Simulation summary

Formula & Space group & Method & Remark & Energy of mixing from MgAg2Cu and MgCd2Cu in the I4/mmm structure [meV/atom] \\
\hline
orthorhombic MgCdAgCu & F222, No. 22 & RPA@r2SCAN & doubtful: the cell and its end members may not have kept one structure & -23.13 \\